orthorhombic EuZnCuGa2 (No. 24)
functional: HSE06
remark: doubtful: it includes the strain energy of another functional's geometry
enthalpy of mixing ΔH_mix from the P4/nmm end members EuCu2Ga2 and EuZn2Ga2: -0.298 meV/atom